First-principles data

| Formula | Space group | System | Method | Remark | Result | lab value |
|---|---|---|---|---|---|---|
| 2H-SiC | - | initially wurtzite | PBEsol | - | calculated energy band gap 2.12 eV | band gap = 3.2 eV (2H) |
| Al5NAs2Sb2 | Cm | at 0.5 GPa | MS-B86bl | - | volume 23.3 Å³/atom | - |
| brownmillerite Ba2In2O5 | - | - | HLE17 | doubtful | hole effective mass (harmonic mean over directions) 0.924 mₑ | - |
| MgCdHg2Te4 | #99 | - | r²SCAN | - | formation enthalpy -0.35 eV atom⁻¹ | - |
| SnSi5 | #155 | - | r²SCAN | - | average electron effective mass 0.27 mₑ | - |
| NaHCl2 | #58 | +1.5% strain applied along the [010] axis | DD-PBE0 | - | calculated energy band gap 8.80 eV | - |
| SnZnSSe | #156 | +3% isotropic strain within the (0001) plane | evGW0@r2SCAN | - | calculated energy band gap 1.42 eV | - |
| SnPt2Se6 | C2/m | +1% uniaxial strain along [010], other dimensions held | rev-vdW-DF2 | - | hole effective mass (harmonic mean over directions) 0.346 mₑ; total energy per atom referenced to zero strain 0.892 meV/atom; uniaxial stress (tension positive) 1.267 GPa | - |
| WCu7 | #225 | - | PBEsol | - | volume 12.0 Å³/atom | - |
| RbVOI4 | #12 | - | optB88-vdW | - | magnetic moment 0.12 μB per atom | - |
| Hg5BeS3Se3 | #156 | - | HSE06 | - | calculated Eg^dir 0.235 eV | - |
| Fe2Pt3Ni2 | #8 | - | PBEsol | - | calculated energy band gap 0.00 eV | - |
| SiGe8C | #160 | - | LDA | doubtful: the k-mesh, or the interpolation on it, may be too coarse | DOS within ~0.2 eV of EF 0.067 states/eV per atom | - |
| MoWGe4 | #65 | at 4 GPa | MACE-MPA-0 (machine-learned potential) | - | volume 15.2 Å³/atom | - |
| hexagonal SrNiO3 | - | +3% strain applied along the [1-100] axis | r2SCAN+rVV10 | - | volume 11.9 Å³/atom | - |
| ZrNb2Si2C5 | P3m1 | P3m1 order with 20% unlike pairs | PBEsol | - | DOS within ~0.4 eV of EF 0.298 states/eV per atom | - |
| Cr3Ru | Pm-3n | on the lattice of Cr3Co | r²SCAN | - | DOS within ~0.2 eV of EF 1.198 states/eV per atom; Hill-averaged shear modulus GH 139.0 GPa; Young's modulus (Voigt–Reuss–Hill average) 373.4 GPa; elastic stiffness c11 644.2 GPa; elastic stiffness c12 274.1 GPa; elastic stiffness c44 114.6 GPa | - |
| BaLuTe2H | #123 | - | PET-MAD-S 1.6 (machine-learned potential) | without LO-TO splitting | highest optical phonon frequency at Γ 1163 cm⁻¹ | - |
| InAlS2 | #8 | lattice parameters set to InAlSe2 values | r²SCAN | - | Debye temperature derived from elastic moduli 195.5 K | - |
| SnBrI | #62 | lattice parameters set to SnClI values | rVV10 | - | hole effective mass (harmonic mean over directions) 0.470 mₑ; Hill-averaged shear modulus GH 12.72 GPa; Young's modulus (Voigt–Reuss–Hill average) 33.34 GPa; Poisson's ratio (Voigt–Reuss–Hill average) 0.310 | - |
| VZnGa | P63/mmc | at 3 GPa | PBEsol+D3(BJ)-ATM | - | DOS within ~0.2 eV of EF 0.605 states/eV per atom; DOS spin polarization near EF 41.40 %; maximum local spin moment 0.899 μ_B; spin-orbit-induced magnetic anisotropy energy (positive for an easy axis) -0.066 meV/atom; uniaxial magnetocrystalline anisotropy constant Ku (positive for easy axis) -0.804 MJ/m³; orbital moment m_orb of the most strongly magnetic element -0.014 μ_B | - |
| Cr5Ge3C | #193 | -3.6% strain applied along the [0001] axis | PET-OMat-S (machine-learned potential) | - | volume 11.8 Å³/atom | - |
| Sc2TiO | #194 | - | LAK | - | DOS within ~0.2 eV of EF 0.759 states/eV per atom | - |
| VW8 | #139 | [100], [001] shear strain component = +3.6% | BEEF-vdW | - | calculated energy band gap 0.00 eV | - |
| GaAl2P3 | #156 | -1.6% strain applied along the [0001] axis | PBEsol | without LO-TO splitting | highest optical phonon frequency at Γ 450 cm⁻¹ | - |
| HfVO4 | #129 | - | PBEsol | - | DOS within ~0.4 eV of EF 0.362 states/eV per atom; DOS spin polarization near EF 99.43 %; maximum local spin moment 1.096 μ_B | - |
| C20H8S2 | #14 | - | r2SCAN+D3(BJ)-ATM | doubtful | hole effective mass (harmonic mean over directions) 2.689 mₑ | - |
| BaAgSi6 | #123 | - | LDA | - | calculated energy band gap 0.00 eV | - |
| Tl3AsTe3 | #160 | - | PBEsol | - | wavenumber of the lowest-lying optical phonon at the Brillouin zone centre (negative if imaginary) -26.33 cm⁻¹ | - |
| CoNiB | #39 | -0.75% isotropic strain within the (100) plane | PBEsol | - | DOS within ~0.4 eV of EF 0.980 states/eV per atom; DOS spin polarization near EF -25.65 %; maximum local spin moment 0.590 μ_B; total energy per atom referenced to zero strain 1.410 meV/atom; mean in-plane normal stress in the tension-positive convention -3.761 GPa | - |
| BaLaFeNbO6 | #82 | - | r²SCAN | - | lattice parameter a 5.657 angstrom; c-axis lattice parameter 8.192 angstrom; crystallographic density Dx 6.600 g/cm^3; ⟨dNN⟩ 2.131 angstrom | - |
| Pb3CdSeTe3 | #8 | +3% isotropic strain within the (001) plane | B3LYP | - | calculated energy band gap 1.43 eV | - |